{"compound": "BaUF6", "space_group": "C2", "method": "r2SCAN meta-GGA", "remark": "the magnetic order is undecided", "net magnetic moment [μB per atom]": 0.2}
{"compound": "cubic Rb2KYF6", "method": "r2SCAN meta-GGA", "volume [Å³ per atom]": 20}
{"compound": "Na2BeCl4", "space_group": "P21/m", "method": "DFT (PBE)", "formation energy [eV per atom]": -1.7, "lab value": "Na2BeCl4 (phase not stated): formation enthalpy = -1324.2 kJ/mol, or -1.9606 eV/atom (298 K)"}
{"compound": "half-Heusler LuPtSb", "space_group": "F-43m", "method": "HSE06 hybrid DFT", "volume [Å³ per atom]": 23}